DFT results

KAsSe₂ [C2/c] by DD-r2SCANH with spin-orbit coupling => computed band gap 2.40 eV
Ta₂H₇SiAs₃O₁₈ [P1] by DFT-r2SCAN => energy above competing phases 29 meV/atom
SrGeP2S6 [P21] by DFT-HSE06 => computed band gap 3.19 eV
ordered Ba₀.₅Sr₀.₅Be₂N₂ [I422] by DFT-r2SCAN => density 4.14 g/cm³, energy above competing phases 18 meV/atom, cohesive energy 4.99 eV/atom
lucabindiite (KAs₄O₆Cl) by r2SCAN, of the electrons alone, at long wavelengths => birefringence 0.297, refractive index 1.879
NdRu2Si2 [I4/mmm] by PBEsol, quasi-harmonic to first order => mean linear thermal expansion at 300 K by PBEsol 6.9 10⁻⁶/K, mean linear thermal expansion from 300 to 1000 K by PBEsol 7.4 10⁻⁶/K, mean Grüneisen parameter at 300 K by PBEsol 1.37
calcium beryllium chloride CaBe₂Cl₆ [C2/c] by r2SCAN, of the electrons alone, at long wavelengths => birefringence 0.005, refractive index 1.668
strontium gallium nitride Sr₃Ga₂N₄ [C2/c] by DFT-r2SCAN => static dielectric constant 18.1
hafnium sulfide HfS₂ [R3̄m] by r2SCAN+rVV10 => density 5.87 g/cm³, energy above competing phases 7 meV/atom, cohesive energy 6.08 eV/atom [measured: HfS2 (hexagonal, P-3m1): density = 6 g/cm³]
InSbSe2 [R3m] by DFT-r2SCAN => electronic permittivity 19.66, lowest optical vibration 48 cm⁻¹, highest vibration at Γ, with the longitudinal shift 189 cm⁻¹, largest principal refractive index 4.52, mean Born charge of Sb 5.77 e
ordered MgSe₀.₅S₀.₅ [P4̄m2] by DFT-r2SCAN (remark: without LO-TO splitting) => highest zone-center phonon 332 cm-1
Ba₂OBr₂ [Ibam] by DFT-HSE06 => computed band gap 4.42 eV
CaHSeI [Ima2] by DFT-r2SCAN => electronic permittivity by r2SCAN 3.61
GeSiO4 [I-4], temperature: 300 by Boltzmann equation in PET-MAD (on a structure that the potential relaxed and DFT didn't) => mean lattice thermal conductivity at 300 K by the Boltzmann equation in a learned potential 13.30 W/(m K), lattice thermal conductivity in its best direction at 300 K by the Boltzmann equation in a learned potential 14.80 W/(m K), lattice thermal conductivity in its worst direction at 300 K by the Boltzmann equation in a learned potential 10.3 W/(m K), ratio of the best direction's lattice thermal conductivity to the worst's at 300 K by the Boltzmann equation in a learned potential 1.44, mean lattice thermal conductivity with one isotope of each element at 300 K by the Boltzmann equation in a learned potential 13.50 W/(m K), mean width of the phonons, as a share of their frequency, at 300 K by the Boltzmann equation in a learned potential 1.6 %
YbNiGeF [P4/nmm] by DFT-r2SCAN => density 8.70 g/cm³, energy above competing phases 33 meV/atom
Li₄Mg₂ON₂ [P3m1] by DFT-HSE06 => computed least direct gap 2.15 eV
PdGeS₃ [Pmma] by DFT-HSE06 => computed least direct gap 2.68 eV, density 3.29 g/cm³, energy above competing phases 9 meV/atom [measured: PdGeS3 (monoclinic): density = 4.298 g/cm³ (X-ray density)]
Au3TlBi2 [P-6m2] by DFT-r2SCAN => volume 26.1 Å³/atom
rock-salt LaP [Fm-3m] by DFT-HSE06 => formation energy -1.79 eV/atom [measured: formation enthalpy = -72.2 kcal/mol (NaCl type)]
CuZnAl3Sb4 [P-42m] by DFT-HSE06 => computed band gap 0.00 eV
MgGa₂Si₂O₈ [Cmce] by r2SCAN, averaged at 300 K => mean hole mass 2.42 mₑ
InGeF₆ [R3̄], element: Ge by r2SCAN, with a core hole => mean Ge 3d5/2 binding energy with a core hole 31.58 eV, range of the Ge 3d5/2 binding energies over the sites 1.52 eV
rubidium aluminum bromide RbAlBr₃ [P2₁/c] by DFT-r2SCAN => magnetic moment 0.00 μB/atom
lithium magnesium nitride Li₅Mg₂N₃ [R3̄m] by DFT-r2SCAN => formation energy -0.59 eV/atom
TaCO4 [Cmmm] by r2SCAN+rVV10 => formation energy -2.26 eV/atom
orthorhombic Lu₂W₃O₁₂ by DFT-r2SCAN => magnetic moment 0.00 μB/atom
CsKLiGaF₆ [P4/nmm] by DFT-r2SCAN => formation energy -3.08 eV/atom
h-ZrRuP [P6̄2m] by r2SCAN+rVV10 => spin polarisation of the current, negative for the minority spin 0.0 %, root-mean-square Fermi velocity 2.46 10⁵ m/s, lowest plasma frequency of any direction 2.01 eV, resistivity times mean free path 15.6 10⁻¹⁶ Ω m², resistivity times mean free path, along the best axis 7.6 10⁻¹⁶ Ω m², resistivity times mean free path, along the worst axis 32.5 10⁻¹⁶ Ω m²
Y₂Pt₂Pb intermetallic [P4/mbm] by DFT-r2SCAN => computed band gap 0.00 eV
PbBiO2I [C2/m] by DFT-HSE06 => volume 22.8 Å³/atom
LiVIrIn intermetallic [F4̄3m] by DFT-r2SCAN (remark: without LO-TO splitting) => highest zone-center phonon 411 cm-1
CuGaSeS [Pmm2] by DFT-HSE06 => computed least direct gap 1.24 eV, density 4.96 g/cm³, energy above competing phases 22 meV/atom [measured: CuGaSeS (I-42d): optical gap = 1.92 eV (temperature not clearly stated, probably 77 K, absorption)]